Computed values

compound  system  method  binding energy E$_{b}$ of the iridium 4f7/2 level with respect to the Fermi energy after calibration to one experimental line [eV]  Ir 4f7/2 binding energy shift relative to the substrate peak [eV]  initial-state Ir 4f7/2 chemical shift referenced to the substrate signal [eV]  relaxation contribution to the Ir 4f7/2 chemical shift with respect to the substrate peak [eV]
0.25 ML O(fcc)/Ir(111)-(2×2)  surface Ir atom (bonded to 9 Ir, and to S of the adsorbate; 1.2 Å below the adsorbate-free surface's top heavy atom) beside intact adsorbed H2S, surface concentration Γ = 0.98 nm⁻²  r2SCAN ΔSCF on r2SCAN+rVV10 geometries  60.52  -0.29  -0.45  0.16